First-principles data

r²SCAN predicts that SnZnCa(1 1 0) (F$\bar{4}$3m) (film thickness 11.7 Å) has a theoretical E$_{gap}$ of 0.00 eV.
r2SCAN+D4 predicts that Ga$_{4}$NP$_{2}$As(0 1 0) (Cm) (film thickness 9.3 Å) has a valence band maximum below the vacuum level of 5.49 eV.
MACE-MPA-0+D3(BJ) (machine-learned potential) predicts that a neutral Pt interstitial in Cs2PtH4 (P42/mnm) (28-atom cell, from the pure elements) has an E$_{f}$ of 1.91 eV.
GGA-PBEsol gives PtCo$_{2}$W(1 0 0) (I$\bar{4}$m2) (film thickness 9.1 Å) an E$_{vac}$ − E$_{F}$ of 5.02 eV.
HSE gives the neutral B interstitial ($\mathrm{B_{i}}$) in Pd$_{3}$Fe (P6$_{3}$/mmc) (Fe-rich environment, 24 atoms per supercell) (remark: doubtful: it includes the strain energy of another functional's geometry) an E$_{f}$ of -0.09 eV.
HSE predicts that Ta3Nb2C5 (Immm) has a density of states within about 0.2 eV of the Fermi energy of 0.278 states/eV per atom.
r²SCAN predicts that TaTlF$_{6}$(1 1 0) (Fm$\bar{3}$m) (film thickness 10.0 Å) has a theoretical smallest direct gap of 4.673 eV.
r2SCAN+SOC predicts that RhV(1 0 0) (Cmmm) (film thickness 14.4 Å) has a surface energy per unit area of 3.12 J m-2.
HSE gives N substituting for P ($\mathrm{N_{P}}$) in chalcopyrite-type BeSiP$_{2}$ (1 out of 32) a theoretical largest gap near E$_{F}$ of 1.841 eV and a theoretical E$_{gap}$ (HOMO-LUMO) of 1.841 eV.
HISS predicts that LaO$_{2}$(0 1 0) (Amm2) (film thickness 5.6 Å) has a valence band maximum below the vacuum level of 6.41 eV.
HSE gives Cd substituting for In ($\mathrm{Cd_{In}}$) in chalcopyrite InAgS$_{2}$ (I$\bar{4}$2d) (1 out of 8) a theoretical largest gap near E$_{F}$ of 1.489 eV and a theoretical E$_{gap}$ (HOMO-LUMO) of 0.000 eV. In the lab, undoped InAgS2 (chalcopyrite, I-42d) shows a band gap of 1.9 eV.
vdW-DF-cx predicts that S substituting for Se (site 3 of 5) in Hf2Zr3Se10 (P-1) (1 in 20) (remark: doubtful: it includes the strain energy of another functional's geometry) has a substitution energy of -0.54 eV.
GGA-PBEsol predicts that the (100) surface of VNi8 (I4/mmm) (11.1 Å film) has a surface energy per unit area of 2.87 J m-2.
rev-vdW-DF2 gives SnTi$_{2}$S$_{2}$SeTe$_{3}$ (P1) a V/N of 26.1 Å3/atom.
PET-OMAD-S+D3(BJ) (machine-learned potential) predicts that RhTeBr (C2/m) (remark: doubtful: it relaxed to a cell whose proportions differ from the given one's by over 8%) has a minimum optical phonon frequency ω$_{min}$ at the Γ point (imaginary modes negative) of 83.86 1/cm.
GGA-PBEsol gives W substituting for Mo ($\mathrm{W_{Mo}}$) (next to 3 Mo, 1 Ti and 12 V) in Mo$_{3}$V$_{8}$Ti (P3m1) (1 out of 9) a density of states within about 0.4 eV of the Fermi energy of 0.804 states/eV per atom.
mBEEF gives Mo$_{4}$WNb(1 0 0) (Cmm2) (film thickness 9.5 Å) a density of states within about 0.2 eV of the Fermi energy of 0.813 states/eV per atom.
LDA predicts that Sr$_{4}$O$_{3}$F$_{2}$(1 1 0) (C2/m) (film thickness 10.2 Å) has a theoretical E$_{gap}$ of 2.06 eV.
HSE gives I substituting for Br ($\mathrm{I_{Br}}$) in a sheet of NbS$_{2}$Br$_{2}$ (1 out of 12) a valence band maximum below the vacuum level of 6.26 eV.
HSE gives Sn$_{4}$GeTe$_{5}$(1 0 0) (I4) (film thickness 19.7 Å) a surface energy per unit area of 0.19 J m-2.
r2SCAN+D3(BJ) predicts that a sheet of TaSn3S4Se4 (Pm) (1 layer) has a cleaving energy of 0.30 J m-2.
HSE12s gives PtNiLa$_{2}$O$_{6}$(0 1 0) (P2$_{1}$/c) (film thickness 5.7 Å) a largest single-site spin moment (m$_{max}$) of 1.063 μB.
HSE predicts that In$_{4}$Rh$_{5}$Mn (P4/mmm) has a density of states within about 0.2 eV of the Fermi energy of 0.184 states/eV per atom, a degree of spin polarisation around E$_{F}$ of 6.46 % and a largest single-site spin moment (m$_{max}$) of 4.327 μB.
GGA-PBEsol gives Pd substituting for In ($\mathrm{Pd_{In}}$) in InNb$_{3}$ (Pm$\bar{3}$n) (1 out of 8) a density of states within about 0.4 eV of the Fermi energy of 1.241 states/eV per atom.
r2SCAN+SOC gives Ir$_{2}$Ru$_{3}$Sc$_{6}$ (Immm) an E$_{form}$ of -0.72 eV/atom.
vdW-DF3-opt1 gives IrTiSc(10$\bar{1}$0) (P$\bar{6}$2m) (film thickness 3.8 Å) an E$_{vac}$ − E$_{F}$ of 3.19 eV.
OFR2 gives IrPdCoNiSi2 (Pmm2) a density of states within about 0.4 eV of the Fermi energy of 0.722 states/eV per atom.
rev-vdW-DF2 predicts that In$_{4}$Ir$_{4}$CaSr (Cmmm) has an E$_{form}$ of -0.29 eV/atom.
rev-vdW-DF2 gives Zn substituting for In ($\mathrm{Zn_{In}}$) (next to 1 In and 3 Te) in In$_{2}$TeSe (P$\bar{6}$m2) (1 out of 16) a theoretical E$_{gap}$ (HOMO-LUMO) of 0.000 eV.
HISS predicts that Au substituting for Sn ($\mathrm{Au_{Sn}}$) in SnTi$_{2}$ (P6$_{3}$/mmc) (1 out of 12) (remark: doubtful: the cell isn't fully relaxed) has a density of states within about 0.4 eV of the Fermi energy of 0.424 states/eV per atom.
HSE gives Sn substituting for Sb ($\mathrm{Sn_{Sb}}$) in NiBa$_{2}$SbO$_{6}$ (Fm$\bar{3}$m) (1 out of 4) a density of states within about 0.4 eV of the Fermi energy of 0.121 states/eV per atom.
GGA-PBEsol gives SnZr$_{4}$C$_{2}$Sb(11$\bar{2}$0) (P$\bar{6}$m2) (film thickness 5.1 Å) a surface energy per unit area of 2.00 J m-2.